Relaxed structures from a DFT study of these cases:
- an O vacancy with added F near the interface of amorphous La2O3 on amorphous SiO2
- an O vacancy near the interface of amorphous La2O3 on amorphous SiO2

They can include metastable forms and reference structures, such as a clean host or a free molecule. Learned potentials proposed many of the starting structures, and made any amorphous part.

A periodic cell (FLa36O123Si35, charge +3), relaxed in r2SCAN:
195
Lattice="11 0 0 0 11 0 0 0 26.0342" pbc="T T T"
Si 1.372 3.872 0.094
O 4.606 5.771 0.081
O 5.745 8.105 0.286
La 1.337 0.839 0.426
O 0.943 8.184 0.356
O 7.409 10.857 0.61
La 8.744 2.975 0.698
O 9.981 0.415 0.813
O 2.753 3.354 0.846
La 10.314 6.452 0.822
O 0.134 3.273 0.954
O 3.025 10.463 1.102
La 2.827 7.032 1.362
O 6.061 3.244 1.52
O 8.769 5.021 2.143
La 7.218 8.975 2.403
O 5.393 10.54 2.435
O 0.89 6.079 2.599
O 9.55 8.415 2.644
La 6.435 5.298 2.701
O 8.626 2.063 2.809
O 1.3 0.921 3.021
O 4.079 5.707 2.952
La 10.033 0.001 3.24
La 6.379 1.544 3.305
La 2.726 3.803 3.306
O 2.718 8.276 3.399
La 3.177 10.604 3.465
O 6.397 7.479 3.989
O 4.052 2.122 4.099
La 9.634 3.947 4.13
La 0.243 7.586 4.197
O 7.914 10.336 4.343
O 6.953 3.991 4.496
O 0.985 3.653 4.849
O 0.39 9.852 4.92
O 10.057 1.67 5.011
La 4.045 7.138 4.95
O 3.59 4.879 5.594
O 10.032 5.803 5.62
O 6.17 1.318 5.719
La 1.192 1.465 5.77
La 7.457 8.529 6.015
O 2.971 10.698 6.013
O 1.826 7.353 6.105
La 5.377 3.536 6.194
La 8.402 1.039 6.388
La 1.427 5.097 6.756
O 5.316 8.203 6.8
La 1.353 9.372 7.148
La 4.873 10.631 7.525
O 8.673 3.095 7.558
O 7.393 10.36 7.57
O 10.58 0.217 7.674
O 1.487 2.764 7.702
La 8.803 5.624 7.796
O 8.882 7.954 7.793
O 6.234 4.986 8.041
O 5.033 2.025 8.249
O 10.924 5.244 8.602
O 3.012 9.692 8.66
O 2.932 5.375 8.825
La 4.831 6.764 9.02
La 10.558 2.773 9.172
La 9.274 9.871 9.181
La 7.019 2.942 9.295
La 3.159 2.912 9.375
F 5.558 9.154 9.633
O 8.86 1.349 10.048
O 8.559 4.549 10.101
La 1.225 6.02 10.466
O 0.243 8.835 10.496
O 1.139 3.677 10.702
O 2.5 1.205 10.861
La 2.554 9.825 10.911
O 6.139 6.634 11.099
O 3.26 7.324 11.054
O 8.464 9.807 11.432
O 4.145 3.8 11.492
O 6.52 2.414 11.575
La 6.39 8.838 11.831
La 8.033 5.356 12.146
La 8.509 1.157 12.285
O 4.765 10.516 12.338
Si 5.359 3.177 12.399
La 1.968 2.602 12.592
O 10.624 6.287 12.604
La 10.256 8.777 12.699
La 4.238 6.118 12.808
O 0.025 1.431 13.018
O 1.919 5.118 13.087
O 1.502 9.652 13.129
O 8.84 3.375 13.232
O 5.968 4.46 13.166
O 4.583 2.062 13.343
O 8.142 7.627 13.361
Si 4.711 0.445 13.646
Si 0.555 5.656 13.789
O 5.671 7.705 13.925
O 9.506 10.685 14.03
O 3.317 0.191 14.437
O 6.094 0.253 14.518
Si 10.61 0.779 14.466
O 10.778 4.485 14.614
Si 7.125 7.739 14.647
Si 2.045 10.179 14.551
Si 9.466 3.502 14.716
O 0.947 6.856 14.862
O 0.875 0.094 15.245
O 9.952 2.051 15.28
O 3.505 6.321 15.395
O 2.536 8.881 15.393
O 7.358 9.142 15.424
O 8.3 4.106 15.678
O 7.444 6.567 15.704
Si 2.221 7.342 15.747
Si 6.685 10.529 15.879
O 5.651 4.755 16.157
Si 7.245 5.12 16.381
O 7.78 0.447 16.636
Si 4.232 5.391 16.591
O 3.117 4.271 16.94
O 5.436 10.268 16.869
O 2.067 7.281 17.354
O 0.953 2.897 17.723
O 4.471 6.395 17.835
Si 8.266 1.155 18.009
O 7.592 5.156 17.968
O 9.876 1.339 18.09
O 7.543 2.594 18.178
Si 2.371 3.523 18.174
Si 3.324 7.414 18.396
Si 5.168 9.878 18.416
O 3.894 8.903 18.471
O 3.385 2.361 18.641
Si 10.74 2.546 18.748
O 9.743 3.819 18.932
Si 8.123 3.933 18.894
O 6.501 9.151 19.035
O 4.821 0.217 19.256
O 7.847 0.327 19.321
O 1.973 4.543 19.378
Si 3.755 1.293 19.792
O 2.876 6.944 19.85
Si 7.58 9.904 19.994
O 0.367 2.16 20.202
O 2.429 0.518 20.299
O 9.018 9.196 20.27
O 7.577 4.056 20.413
Si 2.517 5.529 20.532
O 4.399 2.153 21.018
Si 1.087 0.999 21.079
O 3.855 4.819 21.097
O 0.323 8.202 21.234
O 0.026 10.798 21.182
Si 10.244 9.403 21.332
O 6.793 10.132 21.392
O 1.496 5.919 21.744
Si 4.392 3.522 21.867
Si 7.433 3.807 21.989
Si 1.336 7.465 22.258
O 2.864 8.077 22.278
O 5.865 3.839 22.428
O 1.598 1.544 22.53
O 8.008 2.353 22.474
O 8.14 4.995 22.817
O 9.562 9.402 22.796
Si 6.305 10.062 22.891
O 3.486 3.326 23.212
O 4.757 9.665 23.166
Si 3.876 8.332 23.485
O 6.393 0.514 23.614
O 7.169 8.986 23.739
Si 2.435 2.179 23.757
O 0.831 7.73 23.782
Si 7.566 1.634 23.863
O 4.906 7.15 23.868
Si 8.752 8.686 23.96
O 9.017 7.112 24.081
Si 8.327 5.65 24.272
O 8.814 0.856 24.579
O 1.354 2.965 24.718
O 3.345 1.305 24.786
O 0.964 10.311 24.759
O 7.003 2.693 24.922
O 3.048 8.637 24.873
O 6.899 5.923 25.044
Si 1.341 8.792 24.952
O 9.258 4.859 25.29
Si 5.564 6.819 25.337
O 9.148 9.293 25.414
La 4.875 3.501 25.611
Si 8.834 10.832 25.882
O 1.369 5.459 25.97
La 4.884 10.455 26.024

A periodic cell (FLa36O123Si35, net moment 1 μB), relaxed in r2SCAN:
195
Lattice="11 0 0 0 11 0 0 0 26.0342" pbc="T T T"
O 4.56 5.754 0.018
Si 1.352 3.884 0.068
La 4.875 10.437 0.069
O 5.707 8.09 0.266
O 0.927 8.181 0.353
La 1.313 0.858 0.468
O 7.386 10.824 0.574
O 9.952 0.414 0.815
La 8.702 2.975 0.779
O 2.719 3.33 0.824
O 0.105 3.288 0.911
La 10.315 6.425 0.934
O 2.989 10.441 1.097
La 2.799 7.011 1.396
O 6.09 3.227 1.521
O 8.755 4.962 2.207
La 7.231 8.951 2.435
O 5.361 10.529 2.44
O 0.892 6.096 2.614
O 9.516 8.296 2.602
O 8.582 2.01 2.839
La 6.426 5.267 2.781
O 1.283 0.936 2.923
O 4.074 5.686 2.929
La 10.04 0.013 3.286
La 2.67 3.781 3.317
La 6.347 1.487 3.424
O 2.732 8.276 3.398
La 3.092 10.594 3.486
O 6.401 7.449 3.988
O 4.077 2.215 4.099
La 9.58 3.881 4.265
La 0.186 7.566 4.256
O 7.892 10.26 4.338
O 6.93 3.959 4.541
O 0.96 3.608 4.879
O 0.382 9.847 4.909
O 10.055 1.607 5.039
La 4.027 7.119 4.959
O 3.564 4.894 5.609
O 10.028 5.747 5.657
O 6.232 1.295 5.803
La 1.175 1.448 5.822
La 7.472 8.533 6.022
O 2.995 10.716 5.99
O 1.827 7.338 6.103
La 5.286 3.425 6.155
La 8.44 0.996 6.504
La 1.423 5.084 6.743
O 5.306 8.136 6.827
La 1.295 9.372 7.121
O 8.734 3.145 7.516
O 9.21 8.059 7.512
La 4.868 10.624 7.498
O 7.376 10.252 7.641
O 10.634 0.218 7.713
O 1.499 2.773 7.728
La 8.868 5.718 7.848
O 6.213 4.969 8.085
O 4.979 1.996 8.267
O 10.937 5.252 8.617
O 2.962 9.74 8.631
O 2.915 5.361 8.852
La 4.82 6.718 8.975
La 10.544 2.791 9.169
La 7.012 2.972 9.22
La 9.31 9.793 9.164
La 3.157 2.92 9.387
F 5.402 9.129 9.673
O 8.834 1.355 9.976
O 8.608 4.445 10.106
La 1.198 6.029 10.466
O 0.303 8.904 10.478
O 1.135 3.68 10.739
O 2.548 1.209 10.908
La 2.596 9.806 10.868
O 6.024 6.57 11.128
O 3.185 7.324 11.073
O 6.52 2.461 11.531
O 4.133 3.815 11.528
O 8.474 9.928 11.46
La 6.473 8.794 11.743
La 8.067 5.404 12.039
La 8.517 1.2 12.209
O 4.873 10.51 12.323
Si 5.379 3.203 12.398
La 1.994 2.6 12.595
La 10.243 8.776 12.619
O 10.67 6.29 12.653
La 4.251 6.13 12.769
O 0.009 1.453 12.985
O 1.513 9.633 13.119
O 8.858 3.43 13.228
O 5.983 4.47 13.189
O 1.947 5.088 13.178
O 4.632 2.059 13.34
O 8.162 7.649 13.387
Si 4.758 0.441 13.616
Si 0.581 5.654 13.836
O 5.679 7.747 13.914
O 9.511 10.691 14.03
O 3.353 0.173 14.392
Si 10.605 0.795 14.428
O 6.11 0.276 14.548
Si 2.054 10.194 14.516
Si 7.123 7.757 14.638
Si 9.468 3.522 14.708
O 10.777 4.512 14.683
O 0.969 6.853 14.92
O 0.906 0.147 15.2
O 9.955 2.064 15.266
O 3.541 6.371 15.427
O 2.525 8.922 15.424
O 7.358 9.134 15.474
O 8.303 4.098 15.704
O 7.419 6.577 15.71
Si 2.241 7.376 15.763
Si 6.694 10.534 15.882
O 5.654 4.747 16.191
Si 7.251 5.127 16.374
Si 4.247 5.417 16.6
O 7.786 0.445 16.662
O 5.438 10.29 16.879
O 3.117 4.306 16.951
O 2.091 7.31 17.378
O 0.969 2.903 17.731
O 4.492 6.402 17.864
Si 8.275 1.168 18.016
O 7.603 5.171 17.971
O 9.886 1.349 18.099
O 7.556 2.607 18.186
Si 2.38 3.548 18.177
Si 3.347 7.425 18.414
Si 5.183 9.898 18.419
O 3.918 8.914 18.503
O 3.401 2.388 18.641
Si 10.751 2.557 18.75
O 9.759 3.836 18.923
Si 8.137 3.951 18.892
O 6.521 9.177 19.032
O 4.83 0.237 19.259
O 7.86 0.356 19.342
O 1.969 4.559 19.385
Si 3.761 1.312 19.789
O 2.889 6.952 19.864
Si 7.591 9.927 20.003
O 0.369 2.172 20.208
O 2.426 0.533 20.269
O 9.03 9.212 20.252
O 7.609 4.067 20.416
Si 2.517 5.541 20.545
O 4.4 2.162 21.017
Si 1.096 1.006 21.079
O 3.851 4.82 21.098
O 0.315 8.204 21.223
O 0.037 10.802 21.167
Si 10.245 9.412 21.333
O 6.802 10.14 21.393
O 1.488 5.933 21.744
Si 4.395 3.528 21.879
Si 7.45 3.805 21.996
Si 1.325 7.481 22.269
O 2.847 8.098 22.262
O 5.875 3.852 22.396
O 1.623 1.542 22.516
O 8.011 2.345 22.464
O 8.16 4.981 22.825
O 9.544 9.419 22.778
Si 6.292 10.084 22.893
O 4.741 9.68 23.112
O 3.487 3.327 23.207
Si 3.857 8.36 23.476
O 6.372 0.544 23.586
O 7.16 9.013 23.735
Si 2.441 2.178 23.771
O 4.887 7.174 23.835
O 0.813 7.752 23.775
Si 7.562 1.639 23.869
O 8.991 7.119 24.008
Si 8.742 8.694 23.952
Si 8.317 5.661 24.283
O 8.799 0.83 24.556
O 1.34 2.97 24.684
O 3.352 1.307 24.784
O 0.941 10.325 24.751
O 7.004 2.71 24.907
O 3.029 8.662 24.852
O 6.87 5.945 24.999
Si 1.32 8.812 24.967
O 9.223 4.889 25.324
Si 5.525 6.813 25.313
O 9.155 9.289 25.396
La 4.867 3.473 25.694
O 1.369 5.462 25.934
Si 8.821 10.823 25.879

A periodic cell (FLa36O123Si35, charge -1), relaxed in r2SCAN:
195
Lattice="11 0 0 0 11 0 0 0 26.0342" pbc="T T T"
Si 1.348 3.892 0.064
La 4.887 10.421 0.104
O 5.696 8.071 0.267
O 0.926 8.19 0.358
La 1.313 0.867 0.466
O 7.384 10.813 0.582
O 9.95 0.418 0.809
La 8.7 2.982 0.803
O 2.71 3.331 0.824
O 0.099 3.284 0.892
La 10.309 6.43 0.968
O 2.989 10.454 1.093
La 2.803 7.014 1.412
O 6.097 3.226 1.518
O 8.758 4.942 2.232
La 7.228 8.941 2.505
O 5.361 10.518 2.454
O 0.894 6.114 2.637
O 9.504 8.256 2.58
O 8.567 1.991 2.844
La 6.424 5.267 2.804
O 1.261 0.944 2.886
O 4.074 5.67 2.915
La 10.048 0.013 3.286
La 2.643 3.781 3.336
La 6.328 1.494 3.43
O 2.805 8.283 3.38
La 3.061 10.599 3.506
O 6.419 7.419 4.023
O 4.065 2.207 4.075
La 9.536 3.853 4.336
La 0.124 7.543 4.296
O 7.923 10.192 4.4
O 6.905 3.94 4.537
O 0.934 3.604 4.905
O 0.417 9.844 4.86
O 10.044 1.576 5.034
La 4.029 7.121 4.97
O 3.56 4.875 5.585
O 9.967 5.765 5.644
O 6.256 1.296 5.782
La 1.166 1.422 5.875
O 2.988 10.736 5.966
O 1.819 7.316 6.069
La 7.529 8.482 6.11
La 5.268 3.397 6.167
La 8.448 0.951 6.518
La 1.455 5.074 6.754
O 5.287 8.135 6.831
La 1.144 9.31 7.129
O 9.562 8.222 7.35
O 8.761 3.144 7.475
La 4.798 10.568 7.488
O 10.674 0.319 7.681
O 1.544 2.785 7.736
O 7.38 10.198 7.659
La 8.923 5.763 7.888
O 6.164 4.888 8.067
O 4.976 1.946 8.255
O 10.952 5.249 8.607
O 2.849 9.734 8.583
O 2.928 5.35 8.845
La 4.876 6.689 8.973
La 10.559 2.757 9.141
La 7.032 2.946 9.18
La 9.318 9.77 9.201
La 3.193 2.921 9.395
F 5.209 9.155 9.727
O 8.838 1.34 9.957
O 8.629 4.411 10.07
La 1.202 6.003 10.483
O 0.298 8.971 10.469
O 1.147 3.656 10.733
La 2.616 9.786 10.835
O 2.586 1.198 10.909
O 3.126 7.31 11.109
O 5.952 6.523 11.152
O 6.525 2.503 11.508
O 8.475 9.961 11.49
O 4.12 3.819 11.552
La 6.501 8.763 11.679
La 8.059 5.417 11.973
La 8.511 1.211 12.197
O 4.941 10.52 12.314
Si 5.386 3.219 12.402
La 2.009 2.577 12.585
La 10.241 8.771 12.599
O 10.688 6.286 12.66
La 4.239 6.132 12.78
O 10.994 1.466 12.965
O 1.526 9.638 13.105
O 8.86 3.453 13.219
O 5.981 4.475 13.211
O 1.939 5.05 13.22
O 4.66 2.057 13.34
O 8.166 7.636 13.375
Si 4.792 0.439 13.604
Si 0.578 5.648 13.854
O 5.68 7.758 13.905
O 9.518 10.694 14.041
O 3.382 0.161 14.373
Si 10.607 0.808 14.411
Si 2.066 10.206 14.494
O 6.126 0.289 14.567
Si 7.125 7.755 14.618
Si 9.456 3.534 14.702
O 10.748 4.542 14.723
O 0.974 6.857 14.931
O 0.931 0.186 15.171
O 9.955 2.075 15.256
O 3.544 6.397 15.445
O 2.512 8.944 15.432
O 7.37 9.125 15.47
O 8.279 4.08 15.706
O 7.415 6.577 15.703
Si 2.238 7.397 15.767
Si 6.705 10.522 15.88
O 5.643 4.755 16.207
Si 7.244 5.129 16.366
Si 4.242 5.435 16.608
O 7.79 0.424 16.682
O 5.444 10.27 16.877
O 3.107 4.328 16.959
O 2.089 7.334 17.386
O 0.974 2.9 17.735
O 4.487 6.412 17.881
Si 8.279 1.167 18.021
O 7.604 5.174 17.966
O 9.89 1.348 18.1
O 7.56 2.607 18.186
Si 2.379 3.558 18.18
Si 3.341 7.438 18.423
Si 5.189 9.901 18.42
O 3.923 8.922 18.53
O 3.409 2.405 18.639
Si 10.752 2.557 18.748
O 9.764 3.838 18.915
Si 8.14 3.954 18.885
O 6.529 9.188 19.04
O 4.837 0.251 19.247
O 7.868 0.371 19.36
O 1.959 4.56 19.394
Si 3.769 1.323 19.782
O 2.873 6.958 19.868
Si 7.596 9.939 20.012
O 0.363 2.17 20.209
O 2.432 0.546 20.26
O 9.034 9.22 20.252
O 7.623 4.068 20.413
Si 2.514 5.545 20.549
O 4.41 2.171 21.01
Si 1.103 1.01 21.079
O 3.856 4.828 21.086
O 0.306 8.197 21.229
O 0.053 10.796 21.169
Si 10.246 9.414 21.338
O 6.807 10.148 21.401
O 1.489 5.931 21.753
Si 4.402 3.538 21.873
Si 7.46 3.805 21.994
Si 1.32 7.481 22.277
O 2.837 8.106 22.261
O 5.883 3.865 22.382
O 1.631 1.552 22.51
O 8.01 2.341 22.461
O 8.176 4.973 22.826
O 9.535 9.426 22.776
Si 6.282 10.101 22.898
O 4.731 9.692 23.093
O 3.491 3.339 23.195
Si 3.852 8.373 23.473
O 6.355 0.564 23.581
O 7.151 9.038 23.747
Si 2.445 2.192 23.768
O 4.887 7.19 23.82
O 0.807 7.75 23.78
Si 7.558 1.644 23.873
O 8.965 7.127 23.986
Si 8.732 8.703 23.954
Si 8.31 5.666 24.284
O 8.785 0.817 24.551
O 1.344 2.992 24.669
O 0.939 10.326 24.738
O 3.355 1.322 24.777
O 3.026 8.666 24.849
O 7.01 2.722 24.905
O 6.85 5.936 24.975
Si 1.317 8.816 24.973
O 9.212 4.91 25.337
Si 5.509 6.807 25.302
O 9.159 9.288 25.394
La 4.862 3.466 25.713
O 1.361 5.47 25.942
Si 8.816 10.82 25.885
O 4.531 5.746 26.016

A periodic cell (FLa36O123Si35, charge +1), relaxed in r2SCAN:
195
Lattice="11 0 0 0 11 0 0 0 26.0342" pbc="T T T"
O 4.539 5.773 0.01
La 4.898 10.446 0.032
Si 1.346 3.89 0.06
O 5.71 8.096 0.266
O 0.925 8.196 0.329
La 1.326 0.857 0.447
O 7.399 10.827 0.573
O 9.961 0.432 0.804
La 8.706 2.977 0.752
O 2.723 3.349 0.811
O 0.106 3.302 0.924
La 10.317 6.442 0.877
O 3.013 10.44 1.077
La 2.797 7.047 1.361
O 6.064 3.263 1.529
O 8.759 4.994 2.171
O 5.379 10.566 2.435
La 7.245 8.989 2.456
O 0.89 6.111 2.578
O 9.535 8.364 2.603
O 8.577 2.036 2.84
La 6.441 5.306 2.765
O 1.292 0.923 2.928
O 4.091 5.747 2.925
La 10.046 0.03 3.266
La 2.706 3.845 3.274
La 6.33 1.548 3.399
O 2.692 8.3 3.391
La 3.135 10.609 3.446
O 6.407 7.481 4.017
O 4.035 2.236 4.11
La 9.638 3.929 4.174
La 0.222 7.607 4.207
O 7.913 10.282 4.371
O 6.934 3.997 4.538
O 0.991 3.683 4.833
La 4.029 7.157 4.945
O 10.113 1.673 5.013
O 0.343 9.876 4.952
O 3.582 4.95 5.615
O 10.006 5.796 5.637
La 1.246 1.513 5.706
O 6.213 1.331 5.79
O 3.033 10.718 5.974
O 1.82 7.38 6.114
La 7.46 8.506 6.059
La 5.295 3.465 6.158
La 8.436 1.005 6.4
La 1.431 5.123 6.733
O 5.312 8.146 6.844
La 1.366 9.449 7.091
La 4.907 10.667 7.494
O 8.727 3.079 7.583
O 7.407 10.312 7.606
O 1.534 2.771 7.674
O 10.614 0.23 7.783
La 8.828 5.605 7.787
O 8.894 7.926 7.837
O 6.214 4.955 8.075
O 5.009 2.007 8.292
O 10.932 5.219 8.607
O 3.007 9.784 8.656
O 2.926 5.375 8.855
La 4.847 6.734 8.96
La 10.59 2.702 9.117
La 9.284 9.859 9.167
La 7.021 2.953 9.263
La 3.161 2.92 9.368
F 5.512 9.137 9.655
O 8.867 1.345 10.066
O 8.528 4.558 10.127
La 1.204 6.013 10.432
O 0.251 8.781 10.54
O 1.129 3.666 10.708
O 2.504 1.206 10.883
La 2.571 9.812 10.875
O 6.131 6.627 11.115
O 3.249 7.342 11.072
O 8.465 9.802 11.445
O 4.137 3.805 11.513
O 6.516 2.426 11.57
La 6.391 8.826 11.808
La 8.029 5.343 12.129
La 8.505 1.153 12.263
O 4.777 10.513 12.344
Si 5.359 3.18 12.405
La 1.96 2.599 12.572
O 10.614 6.277 12.619
La 10.266 8.771 12.687
La 4.232 6.12 12.765
O 0.007 1.431 13.022
O 1.916 5.109 13.113
O 1.508 9.668 13.129
O 5.964 4.456 13.186
O 8.832 3.365 13.252
O 4.592 2.059 13.352
O 8.141 7.631 13.369
Si 4.718 0.444 13.644
Si 0.549 5.649 13.794
O 5.662 7.712 13.931
O 9.503 10.679 14.054
O 3.337 0.181 14.457
O 6.102 0.254 14.522
Si 10.604 0.779 14.468
Si 2.048 10.188 14.546
O 10.768 4.491 14.639
Si 7.118 7.738 14.64
Si 9.464 3.495 14.725
O 0.939 6.854 14.871
O 0.884 0.109 15.246
O 9.96 2.051 15.3
O 3.504 6.328 15.393
O 2.525 8.887 15.4
O 7.352 9.129 15.448
O 8.301 4.095 15.701
O 7.434 6.564 15.704
Si 2.217 7.345 15.739
Si 6.688 10.527 15.874
O 5.647 4.746 16.167
Si 7.242 5.118 16.378
O 7.782 0.446 16.637
Si 4.231 5.397 16.581
O 3.112 4.282 16.941
O 5.436 10.284 16.87
O 2.066 7.281 17.35
O 0.95 2.9 17.721
O 4.476 6.403 17.826
Si 8.263 1.159 18.006
O 7.585 5.162 17.971
O 9.872 1.34 18.098
O 7.542 2.599 18.175
Si 2.366 3.532 18.171
Si 3.326 7.417 18.386
Si 5.165 9.886 18.41
O 3.892 8.909 18.462
O 3.38 2.367 18.634
Si 10.737 2.551 18.747
O 9.741 3.826 18.923
Si 8.12 3.939 18.893
O 6.496 9.157 19.03
O 4.811 0.222 19.253
O 7.834 0.336 19.317
O 1.963 4.55 19.374
Si 3.744 1.298 19.787
O 2.881 6.945 19.838
Si 7.577 9.909 19.989
O 0.363 2.169 20.201
O 9.02 9.203 20.235
O 2.413 0.519 20.275
O 7.583 4.059 20.412
Si 2.513 5.536 20.529
O 4.384 2.156 21.01
Si 1.081 1.001 21.077
O 3.851 4.82 21.081
O 0.319 8.209 21.2
O 0.013 10.804 21.166
Si 10.236 9.404 21.315
O 6.803 10.133 21.387
O 1.487 5.934 21.729
Si 4.38 3.525 21.868
Si 7.431 3.809 21.993
Si 1.327 7.484 22.245
O 2.853 8.092 22.246
O 5.858 3.84 22.405
O 1.607 1.542 22.514
O 8.006 2.356 22.468
O 8.132 4.997 22.815
O 9.536 9.393 22.762
Si 6.293 10.083 22.885
O 4.741 9.684 23.111
O 3.464 3.337 23.196
Si 3.861 8.358 23.461
O 6.373 0.543 23.582
O 7.158 9.02 23.742
Si 2.428 2.181 23.761
O 4.898 7.18 23.828
O 0.81 7.763 23.752
Si 7.559 1.64 23.864
O 8.978 7.117 24.044
Si 8.739 8.693 23.951
Si 8.301 5.655 24.28
O 8.802 0.839 24.551
O 1.327 2.962 24.689
O 0.951 10.338 24.735
O 3.35 1.318 24.775
O 3.029 8.658 24.837
O 6.997 2.7 24.916
Si 1.321 8.821 24.939
O 6.857 5.924 25.014
O 9.219 4.871 25.303
Si 5.523 6.821 25.311
O 9.17 9.299 25.386
La 4.864 3.498 25.661
O 1.36 5.468 25.914
Si 8.832 10.83 25.87

A periodic cell (FLa36O123Si35, charge +2, net moment 1 μB), relaxed in r2SCAN:
195
Lattice="11 0 0 0 11 0 0 0 26.0342" pbc="T T T"
Si 1.444 3.839 0.039
O 4.649 5.807 0.155
O 0.89 8.115 0.339
O 5.77 8.148 0.271
La 1.337 0.801 0.446
O 7.39 10.905 0.588
La 8.693 2.968 0.71
La 10.47 6.181 0.746
O 9.961 0.467 0.806
O 2.77 3.236 0.817
O 0.125 3.466 0.91
O 2.994 10.363 1.094
La 2.843 7.123 1.4
O 6.113 3.307 1.478
O 8.776 5.04 2.124
La 7.155 9.05 2.415
O 5.358 10.62 2.417
O 0.935 6.121 2.57
La 6.434 5.345 2.72
O 8.608 2.095 2.81
O 1.318 0.969 2.916
O 4.082 5.751 2.973
O 9.399 8.722 2.958
La 10.055 0.103 3.292
La 6.348 1.614 3.306
La 2.676 3.863 3.262
O 2.715 8.336 3.417
La 3.132 10.639 3.485
O 6.378 7.53 3.985
O 4.1 2.332 4.141
La 9.632 3.965 4.167
La 0.22 7.658 4.191
O 6.926 3.982 4.496
O 7.767 10.513 4.465
O 1 3.7 4.847
O 0.406 9.938 4.944
La 4.038 7.169 4.972
O 10.091 1.726 5.05
O 9.997 5.828 5.619
O 6.224 1.112 5.676
O 3.613 4.964 5.696
La 1.228 1.533 5.77
O 3.031 10.758 6.014
La 5.279 3.475 6.106
O 1.794 7.392 6.079
La 7.471 8.557 6.054
La 8.507 1.047 6.515
La 1.415 5.15 6.751
O 5.34 8.175 6.834
La 1.355 9.448 7.097
La 4.898 10.613 7.536
O 8.691 3.137 7.583
O 7.423 10.319 7.637
O 10.601 0.213 7.731
O 1.489 2.804 7.715
La 8.816 5.638 7.782
O 8.906 7.953 7.801
O 6.206 4.97 8.069
O 5.032 2.026 8.167
O 10.921 5.268 8.619
O 3.01 9.698 8.662
O 2.919 5.396 8.863
La 4.841 6.74 8.988
La 10.563 2.813 9.201
La 9.296 9.849 9.188
La 6.995 2.995 9.274
La 3.167 2.938 9.35
F 5.522 9.139 9.661
O 8.864 1.355 10.04
O 8.562 4.543 10.13
La 1.222 6.059 10.455
O 0.263 8.764 10.545
O 1.157 3.692 10.711
O 2.528 1.216 10.844
La 2.578 9.812 10.893
O 6.148 6.622 11.109
O 3.268 7.345 11.088
O 8.475 9.797 11.444
O 4.157 3.796 11.493
O 6.52 2.405 11.563
La 6.397 8.822 11.822
La 8.046 5.346 12.144
La 8.512 1.149 12.255
O 4.776 10.508 12.341
Si 5.37 3.169 12.399
La 1.986 2.596 12.57
O 10.629 6.272 12.62
La 10.272 8.765 12.71
La 4.244 6.11 12.79
O 0.033 1.431 13.013
O 1.93 5.103 13.119
O 1.52 9.657 13.132
O 8.851 3.359 13.234
O 5.979 4.446 13.175
O 4.596 2.053 13.346
O 8.149 7.621 13.367
Si 4.724 0.437 13.646
Si 0.561 5.643 13.8
O 5.673 7.7 13.931
O 9.515 10.683 14.034
O 3.341 0.179 14.455
O 6.11 0.244 14.517
Si 10.619 0.778 14.458
O 10.773 4.485 14.637
Si 7.128 7.727 14.644
Si 2.056 10.18 14.553
Si 9.471 3.488 14.717
O 0.947 6.851 14.872
O 0.889 0.1 15.243
O 9.966 2.043 15.289
O 3.508 6.32 15.399
O 2.531 8.881 15.409
O 7.365 9.121 15.438
O 8.296 4.08 15.68
O 7.443 6.549 15.699
Si 2.222 7.338 15.749
Si 6.688 10.511 15.874
O 5.646 4.737 16.153
Si 7.242 5.101 16.368
Si 4.229 5.376 16.582
O 7.776 0.421 16.652
O 5.425 10.252 16.85
O 3.111 4.255 16.926
O 2.068 7.265 17.359
O 0.948 2.874 17.715
O 4.47 6.366 17.839
Si 8.263 1.132 18.021
O 7.59 5.137 17.958
O 9.872 1.315 18.101
O 7.54 2.571 18.182
Si 2.365 3.509 18.159
Si 3.327 7.39 18.397
Si 5.168 9.859 18.395
O 3.9 8.879 18.469
O 3.381 2.351 18.634
Si 10.738 2.527 18.745
O 9.739 3.8 18.928
Si 8.119 3.917 18.884
O 6.51 9.136 18.999
O 4.818 0.199 19.235
O 7.846 0.309 19.339
O 1.958 4.536 19.355
Si 3.747 1.268 19.773
O 2.883 6.921 19.853
Si 7.572 9.874 19.988
O 0.371 2.146 20.199
O 2.416 0.485 20.258
O 9.009 9.165 20.268
O 7.565 4.053 20.396
Si 2.502 5.505 20.524
O 4.386 2.114 21.01
Si 1.084 0.966 21.059
O 3.822 4.772 21.095
O 0.326 8.188 21.222
O 0.008 10.778 21.155
Si 10.236 9.379 21.33
O 6.76 10.067 21.372
O 1.476 5.899 21.728
Si 4.374 3.481 21.864
Si 7.416 3.821 21.975
Si 1.33 7.443 22.254
O 2.862 8.044 22.281
O 5.846 3.823 22.404
O 1.615 1.485 22.508
O 8.012 2.382 22.471
O 8.087 5.051 22.77
O 9.562 9.378 22.795
Si 6.298 10.031 22.884
O 3.483 3.268 23.214
O 4.75 9.638 23.177
Si 3.859 8.309 23.501
O 6.404 0.5 23.558
O 7.171 8.962 23.727
Si 7.555 1.633 23.843
Si 2.446 2.101 23.751
O 0.811 7.7 23.768
O 4.889 7.13 23.893
Si 8.754 8.683 23.978
O 9.022 7.108 24.113
Si 8.307 5.651 24.248
O 8.809 0.87 24.557
O 1.354 2.876 24.705
O 3.356 1.218 24.762
O 0.931 10.274 24.769
O 6.956 2.671 24.899
O 3.015 8.611 24.874
O 6.892 5.922 25.037
Si 1.304 8.756 24.956
O 9.232 4.779 25.197
Si 5.576 6.839 25.361
O 9.131 9.323 25.417
La 4.888 3.556 25.618
O 1.567 5.412 25.852
Si 8.823 10.864 25.877
La 4.854 10.485 26.02
